Computed values

- amorphous oxide with a metal composition of In:Ga:Zn = 10:1:1, In atom (bonded to 6 O; 2.73 Å from the defect) at interstitial H (charge -1; as H on metal; nearest metals In at 1.8 Å, In at 2.7 Å, In at 2.7 Å, In at 3.1 Å and In at 3.1 Å): HSE06 on r²SCAN geometries (remark: such values missed their lab check, which had only other elements; a learned potential made the glass; usually not the lowest form at this charge) quadrupole coupling C_Q of ¹¹⁵In 168 MHz
- Mo(NH2)⁺ + O + 2e⁻ channel in electron ionization of gaseous MoO(NH2): PBE0-D3(BJ)//ωB97X-D3(BJ) (remark: not checked against measurements) thermochemical threshold energy at 0 K 13.08 eV